[HSE06 ΔSCF on r²SCAN+rVV10 geometries] hydroxylated (-111) face of monoclinic-phase HfO₂ bearing 2.3 terminal and 2.3 bridging OH groups per square nanometer, Hf atom (in C6H15HfN2; bonded to 2 N and C, and to 2 O of the surface) of the adsorbed product of the step O-Hf(NEtMe)3* → O-Hf(NEtMe)(NMeCHMe)* + HNEtMe (earlier: Hf(NEtMe)4 binds at O-H and loses NEtMe as HNEtMe), coverage 0.76 per nm² (remark: not checked against measurements; the product may have lower forms; less sure for a transition metal in a compound): core-level Hf 4f7/2 binding-energy shift (relative to Hf bonded to 4 N in gaseous Hf(NEtMe)4) = 0.26 eV